Simulation summary

formula, symmetry, theory, remark, formation energy [eV per atom], measured
AlPTe4, I222, r2SCAN+D3(BJ), -, -0.1, -
AuGaNCl, R3m, PET-OMAD-S (machine-learned potential), -, 0.1, -
Hg2SSe, R-3m, MS2, doubtful: it includes the strain energy of another functional's geometry, -0.1, -
TiReS2Te2, P-6m2, PET-OMat-S (machine-learned potential), doubtful: it includes the strain energy of another functional's geometry, -0.3, -
Sn2GeSeTe2, P2_1/m, PBEsol, doubtful: it includes the strain energy of another functional's geometry, -0.2, -
ReMn5Pt2, Amm2, SCAN, doubtful: it includes the strain energy of another functional's geometry, -0.1, -
SnAl2HfO6, P4/mmm, WC, doubtful: it includes the strain energy of another functional's geometry, -2.5, -
GdTeO3F, P-1, PBE+U, -, -2.9, -
TiSnS3Se, P3m1, LDA, -, -1.0, -
ScGa2AlO6, Cm, RPBE, doubtful: it includes the strain energy of another functional's geometry, -2.4, -
GeTe, P6_3/mmc, LDA, -, 0.0, GeTe (R3m): formation enthalpy -33.5 kJ/mol
Al3C2Si, P6_3/mmc, r²SCAN, -, 0.1, -
GaScN2, Cm, PET-OMAD-S (machine-learned potential), -, -1.2, -
KLiO8I2, R-3m, MACE-MPA-0 (machine-learned potential), -, -0.8, -
GaAlO3, R3c, r2SCAN+D4, doubtful: it includes the strain energy of another functional's geometry, -2.8, -
YIn3N4, Pm-3m, LDA, doubtful, -0.5, -
Au2HgGeS4, I-42m, MACE-MPA-0 (machine-learned potential), -, -0.1, -
HfZrTi2O8, Amm2, r²SCAN, doubtful: it includes the strain energy of another functional's geometry, -3.5, -
MnZnCr4O8, I-4m2, PBE+U, -, -2.3, -
IrNi2Cu2, R-3m, PET-OMat-S (machine-learned potential), -, 0.0, -
KZnAs, P6_3mc, TPSS, doubtful: it includes the strain energy of another functional's geometry, -0.4, -
SrHfO3, P4/mbm, MACE-MPA-0+D3(BJ) (machine-learned potential), -, -3.6, SrHfO3 (Pnma): formation enthalpy -426.26 kcal/mol (298 K)
NbWO4, Pmn21, r²SCAN, doubtful: it includes the strain energy of another functional's geometry, -2.3, -
YAlO3, I4/mcm, WC, doubtful: it includes the strain energy of another functional's geometry, -3.4, "YAlO3 (perovskite, Pnma): formation enthalpy -1813.4 kJ/mol (298 K)"